Simulation summary

Formula & Symmetry & Case & measured & Theory & Remark & Result \\
\hline
Y2In3N5 & Immm & - & - & WC & doubtful: the gap is so narrow that the bands may be inverted & hole effective mass (harmonic mean over directions) 0.480 m_e \\
ordered In0.125Ga0.875Se0.875S0.125 & P3m1 & +0.75% shear strain between [1-100] and [0001] & - & PBE+D3(BJ) & - & hole effective mass (harmonic mean over directions) 0.236 m_e; energy relative to the unstrained structure 0.037 meV atom⁻¹; σ_shear 0.073 GPa \\
Mg2AsI & R3m & - & - & DFT (PBE) & doubtful & hole effective mass (harmonic mean over directions) 0.327 m_e \\
PtPdF8 & C2 & -1% uniaxial strain along [100] & - & DFT (PBEsol) & doubtful & hole effective mass (harmonic mean over directions) 3.434 m_e \\
demicheleite-(Br) (BiSBr) & Pnma & - & - & PBE+D3(BJ) & - & hole effective mass (harmonic mean over directions) 0.906 m_e \\
NaLaZr2O6 & I-42m & - & - & mBJ & - & hole effective mass (harmonic mean over directions) 1.596 m_e \\
ordered MoSSe0.5Te0.5 & P3m1 & -1.2% biaxial strain in the (0001) plane & - & PBE+D3(BJ) & - & hole effective mass (harmonic mean over directions) 0.918 m_e; energy relative to the unstrained structure 4.407 meV atom⁻¹; mean in-plane stress σ∥ (positive = tensile) -2.925 GPa \\
SnZnS2 & - & sheet & - & DFT (PBE) & - & hole effective mass (harmonic mean over directions) 2.069 m_e \\
Li2SiO3 & Cmc21 & -3.6% biaxial strain in the (001) plane & - & DFT (PBEsol) & - & hole effective mass (harmonic mean over directions) 2.864 m_e; energy relative to the unstrained structure 14.85 meV atom⁻¹; mean in-plane stress σ∥ (positive = tensile) -6.682 GPa \\
InBiSb4Se6Te3 & - & sheet, +4.8% biaxial strain in its plane & - & r²SCAN+D4 & - & hole effective mass (harmonic mean over directions) 0.944 m_e \\
InGaP2 & P3m1 & - & - & PBE+D3(BJ) & - & hole effective mass (harmonic mean over directions) 0.181 m_e \\
zinc-blende GaN & F-43m & +2% biaxial strain in the (110) plane & unstrained GaN (P63mc): hole mass 0.6 m_e (300 K) & rev-vdW-DF2 & - & hole effective mass (harmonic mean over directions) 0.278 m_e; energy relative to the unstrained structure 10.87 meV atom⁻¹; mean in-plane stress σ∥ (positive = tensile) 7.166 GPa \\
Ga6P3As2Sb & P1 & - & - & DFT (PBEsol) & doubtful: it relaxed to a cell whose proportions differ from the given one's by over 8% & hole effective mass (harmonic mean over directions) 0.134 m_e \\
ordered Mg0.5Zn0.5O & P-4m2 & -0.8% biaxial strain in the (110) plane & - & WC & - & hole effective mass (harmonic mean over directions) 0.767 m_e \\
K2TaNbO6 & P4/mmm & at 8 GPa & - & rev-vdW-DF2 & doubtful & hole effective mass (harmonic mean over directions) 1.489 m_e \\
Mg3Zn2O5 & R-3m & at 2 GPa & - & DFT (PBE) & - & hole effective mass (harmonic mean over directions) 1.191 m_e \\